hexagonal MgIn2 (space group P-62m) by PET-OMAD-S (machine-learned potential) → formation energy 0.0 eV/atom
monoclinic VAu5 (space group P2/m), (001) plane strained biaxially by +1.5% by optB88-vdW → density of states within about 0.4 eV of the Fermi level 0.650 states/eV per atom, largest spin moment on one atom 2.652 μB
chalcopyrite AgGaS2 (space group I-42d) by PBE0 → calculated band gap 2.9 eV; vs lab value: band gap = 2.62 eV (298 K)
tetragonal ScBiSe (space group I4/mmm) by HSE → lowest optical phonon at the zone centre (negative if imaginary) -32.38 cm⁻¹
orthorhombic Zn4SeTe3 (space group Pmm2) by Stillinger-Weber (force field) → shear modulus (Hill average) 25.73 GPa, Young's modulus (Hill average) 68.04 GPa, Poisson's ratio (Hill average) 0.322, longitudinal speed of sound in a polycrystal 4.193 km/s, transverse speed of sound in a polycrystal 2.148 km/s, elastic Debye temperature 239.0 K
orthorhombic CrIr5 (space group Cmmm) by r²SCAN → lowest optical phonon at the zone centre (negative if imaginary) 114.1 cm⁻¹
orthorhombic Ta4ZrNbW2Co4 (space group Amm2), +1.5% biaxial strain in (001), no Poisson relaxation by GGA-PBEsol → density of states within about 0.4 eV of the Fermi level 0.970 states/eV per atom, energy relative to the unstrained cell 10.45 meV/atom, mean in-plane stress, positive in tension 7.132 GPa
monoclinic BiSbTe5 (space group Cm), uniaxial [010] strain of -3%, laterally clamped by optB88-vdW → calculated smallest direct gap 0.529 eV
ε1-Cu3Ge, (001) plane strained biaxially by -0.75% by r2SCAN+SOC → volume 12 Å³/atom
monoclinic Hg3STeSe (space group Cc) by optB86b-vdW (remark: doubtful: it includes the strain energy of another functional's geometry) → energy of mixing from Hg3SSe2 and Hg3STe2 in the Cc structure 1.867 meV/atom
monoclinic KAg2SbSe3S (space group Cm) by PET-MAD-S 1.6 (machine-learned potential) (remark: doubtful: it relaxed to a cell whose proportions differ from the given one's by over 8%; without LO-TO splitting) → highest zone-center phonon frequency 347 cm-1
rhombohedral RbBrF2 (space group R-3m) by PBEsol+D3(BJ) → formation energy -1.9 eV/atom